Calculated properties

Task: estimate the rev-vdW-DF2 result for NO on Ru(101̄5).
Answer: nearest-neighbour N_ads–Ru_surf distance 1.99 Å, nearest-neighbour O_ads–Ru_surf distance 2.19 Å and d_N–O of the adsorbed species 1.41 Å